First-principles data

antiparallel bilayer of Bi2Se3 with its upper layer shifted 5/12 of the cell's long diagonal from AbCaB BaCbA stacking, sites lettered from the bottom, anions in capitals, AbCaB CbAcB is at 1/3
functional: r2SCAN+rVV10
remark: not checked against measurements
energy relative to AbCaB CbAcB stacking: 14.83 meV per unit cell
spacing of the atomic planes bounding the van der Waals gap: 2.969 Å
electrostatic potential jump from the vacuum below to the vacuum above: 7.0 mV